Calculated properties

binary-encounter-Bethe (BEB) theory on G0W0 levels//ωB97X-D3(BJ) predicts that gaseous PdH(acac) (name: (acetylacetonato)hydridopalladium) (remark: not checked against measurements) has a total ionisation cross section σ_ion for 10 eV electrons of 0.309 Å², a total ionisation cross section σ_ion for 12 eV electrons of 1.39 Å², a total ionisation cross section σ_ion for 15 eV electrons of 3.65 Å², a total ionisation cross section σ_ion for 20 eV electrons of 8.47 Å², a total ionisation cross section σ_ion for 30 eV electrons of 15.4 Å² and a total ionisation cross section σ_ion for 50 eV electrons of 21.3 Å². binary-encounter-Bethe (BEB) theory on G0W0 levels//ωB97X-D3(BJ) predicts that gaseous MoClBr2 (name: dibromochloromolybdenum) (remark: not checked against measurements) has a total ionisation cross section σ_ion for 10 eV electrons of 0.129 Å², a total ionisation cross section σ_ion for 12 eV electrons of 0.776 Å², a total ionisation cross section σ_ion for 15 eV electrons of 3.62 Å², a total ionisation cross section σ_ion for 20 eV electrons of 8.00 Å², a total ionisation cross section σ_ion for 30 eV electrons of 13.1 Å² and a total ionisation cross section σ_ion for 50 eV electrons of 16.6 Å².